First-principles data

Compound & Symmetry & Theory & Result \\
\hline
Ba2NiSi3 & Fmmm, no. 69 & r2SCAN & interband ε_2 at 0.5 eV 47; interband ε_2 at 0.75 eV 34; interband ε_2 at 1 eV 21; interband ε_2 at 1.25 eV 13; interband ε_2 at 1.5 eV 8.5; interband ε_2 at 2 eV 7.3 \\
CaLaMgAg & F-43m & r2SCAN & interband ε_2 at 0.5 eV 88; interband ε_2 at 0.75 eV 28; interband ε_2 at 1 eV 20; interband ε_2 at 1.25 eV 14; interband ε_2 at 1.5 eV 14; interband ε_2 at 2 eV 10 \\
Rh5CuIn4 & P4/mmm, no. 123 & r2SCAN & interband ε_2 at 0.5 eV 45; interband ε_2 at 0.75 eV 45; interband ε_2 at 1 eV 31; interband ε_2 at 1.25 eV 26; interband ε_2 at 1.5 eV 21; interband ε_2 at 2 eV 17 \\
BaCaInGa & F-43m & r2SCAN & interband ε_2 at 3 eV 5.0; interband ε_2 at 5 eV 4.1 \\
Y3Pd3Ga & C2/m, no. 12 & r2SCAN & interband ε_2 at 3 eV 9.1; interband ε_2 at 5 eV 6.4 \\
Bi3P & R3m, no. 160 & r²SCAN+rVV10 & interband ε_2 at 3 eV 13; interband ε_2 at 5 eV 4.0 \\
MnNi2Pd & P4/mmm, no. 123 & r2SCAN & interband ε_2 at 3 eV 17; interband ε_2 at 5 eV 5.2 \\
HfZr2RhAu2Al3 & Amm2, no. 38 & r2SCAN & interband ε_2 at 3 eV 12; interband ε_2 at 5 eV 9.6 \\
V3Mn & Cmcm & r2SCAN & interband ε_2 at 3 eV 25; interband ε_2 at 5 eV 10 \\
LaMgAl & Imma, no. 74 & r2SCAN & interband ε_2 at 0.5 eV 52; interband ε_2 at 0.75 eV 53; interband ε_2 at 1 eV 43; interband ε_2 at 1.25 eV 38; interband ε_2 at 1.5 eV 32; interband ε_2 at 2 eV 27 \\
Rh3Sn & I4/mmm, no. 139 & r2SCAN & interband ε_2 at 3 eV 16; interband ε_2 at 5 eV 5.8 \\
Y5SbS4 & Immm & r2SCAN & interband ε_2 at 0.5 eV 41; interband ε_2 at 0.75 eV 15; interband ε_2 at 1 eV 7.2; interband ε_2 at 1.25 eV 3.9; interband ε_2 at 1.5 eV 3.0; interband ε_2 at 2 eV 2.1 \\
CrMnIrGe & F-43m, no. 216 & r2SCAN & interband ε_2 at 3 eV 17; interband ε_2 at 5 eV 13 \\
HfZrPd4Ga2 & P-6m2, no. 187 & r2SCAN & interband ε_2 at 0.5 eV 25; interband ε_2 at 0.75 eV 29; interband ε_2 at 1 eV 23; interband ε_2 at 1.25 eV 14; interband ε_2 at 1.5 eV 11; interband ε_2 at 2 eV 6.8 \\
La5Ru2Ga & I4/mcm, no. 140 & r2SCAN & interband ε_2 at 3 eV 14; interband ε_2 at 5 eV 6.0 \\
TiTaWIr & F-43m, no. 216 & r2SCAN & interband ε_2 at 3 eV 27; interband ε_2 at 5 eV 17 \\
Ca2AuZn4Ga3 & P-4m2, no. 115 & r2SCAN & interband ε_2 at 3 eV 11; interband ε_2 at 5 eV 5.8 \\
Ta5FeRu4 & P4/mmm & r2SCAN & interband ε_2 at 3 eV 25; interband ε_2 at 5 eV 15 \\
HfPt2Ag & P4/mmm, no. 123 & r2SCAN & interband ε_2 at 3 eV 13; interband ε_2 at 5 eV 14 \\
Nb2Ni2Al & Cmmm, no. 65 & r2SCAN & interband ε_2 at 0.5 eV 51; interband ε_2 at 0.75 eV 41; interband ε_2 at 1 eV 37; interband ε_2 at 1.25 eV 33; interband ε_2 at 1.5 eV 28; interband ε_2 at 2 eV 27 \\
NbWMo & C2/m & r2SCAN & interband ε_2 at 0.5 eV 37; interband ε_2 at 0.75 eV 35; interband ε_2 at 1 eV 37; interband ε_2 at 1.25 eV 36; interband ε_2 at 1.5 eV 31; interband ε_2 at 2 eV 25 \\
Ti6BTe2 & P-62m, no. 189 & r2SCAN & interband ε_2 at 3 eV 15; interband ε_2 at 5 eV 11 \\
La4Rh3Ga & Pmm2, no. 25 & r2SCAN & interband ε_2 at 0.5 eV 68; interband ε_2 at 0.75 eV 48; interband ε_2 at 1 eV 38; interband ε_2 at 1.25 eV 28; interband ε_2 at 1.5 eV 24; interband ε_2 at 2 eV 23 \\
BaMgGa2Si & Imm2, no. 44 & r2SCAN & interband ε_2 at 3 eV 18; interband ε_2 at 5 eV 6.1 \\